vacant O site near the interface of the ZrO2/SiO2 stack on the (001) face of Si, 1.8 Å deep in a-ZrO2, measured from interface 3, the 2nd SiO2/ZrO2 interface, 3-fold Zr-coordinated site by TASK (remark: one site in one model; shallow levels aren't counted; a lower structure may be missing) -> energetically favored charge state with EF at the VBM of silicon 2 e, thermodynamically stable charge state for EF at the Si CBM 1 e
V_Si plus added H close to the interface between Si2N2O and Si(001), 3.5 angstroms inside the silicon from interface 1 by HISS (remark: one site in one model; shallow levels aren't counted; a broken-symmetry spin state) -> energetically favored charge state with EF at the VBM of silicon 1 e, thermodynamically stable charge state for EF at the Si CBM -1 e
interstitial H near the SiO2/Si(001) interface under 1.5% biaxial tensile strain, d = 1.2 Å from interface 1 into a-SiO2, bonding: 1 Si (q = +1), 1 H (q = -1) by TASK (remark: one site in one model; shallow levels aren't counted; includes a wider rearrangement of the stack; its rebonding leaves an atom further out short of a bond; the defect moves or rebonds away from this site; its depth differs with its charge) -> energetically favored charge state with EF at the VBM of silicon 1 e, thermodynamically stable charge state for EF at the Si CBM -1 e
V_O + H near the Si4O5N2/Si(001) interface, distance from interface 1 into the amorphous Si4O5N2: 0.6 Å by r2SCAN (remark: one site in one model; shallow levels aren't counted) -> energetically favored charge state with EF at the VBM of silicon 1 e, thermodynamically stable charge state for EF at the Si CBM -1 e
vacant O site near the interface of the HfO2/SiO2 stack on the (001) face of Si, 4.6 Å deep in a-HfO2, measured from interface 3, the 2nd SiO2/HfO2 interface, 3-fold Hf-coordinated site by TASK (remark: one site in one model; shallow levels aren't counted; includes a wider rearrangement of the stack; a lower structure may be missing) -> energetically favored charge state with EF at the VBM of silicon 2 e, thermodynamically stable charge state for EF at the Si CBM 0.00 e
silicon vacancy close to the Si(001)/Si3N4 interface, site with 4 bonded Si neighbours, 5.4 Å into Si from interface 1 by r2SCAN (remark: one site in one model; shallow levels aren't counted) -> energetically favored charge state with EF at the VBM of silicon 0.00 e, thermodynamically stable charge state for EF at the Si CBM -1 e
an O vacancy near the interface of Hf0.5Zr0.5O2/SiO2 on Si(001), 0.1 Å into the amorphous Hf0.5Zr0.5O2 from interface 2, the first interface of SiO2 with Hf0.5Zr0.5O2, at a site bonded to 1 Si + 2 Zr by r2SCAN (remark: one site in one model; shallow levels aren't counted; the defect moves or rebonds away from this site; includes a wider rearrangement of the stack; a lower state of another sort isn't counted; a lower structure may be missing) -> energetically favored charge state with EF at the VBM of silicon 2 e, thermodynamically stable charge state for EF at the Si CBM 0.00 e